Computed values

[a collision-limit estimate on ωB97M(2)//PBE0-D3(BJ)] gas-phase reaction TeMe(NHtBu) → TeMe + NHtBu (remark: not checked against measurements; spin-orbit coupling is treated only roughly): upper limit of log10 k∞ (k∞ in s⁻¹) at 200 °C = -4.1, upper limit of log10 k∞ (k∞ in s⁻¹) at 300 °C = -0.1, upper limit of log10 k∞ (k∞ in s⁻¹) at 400 °C = 2.8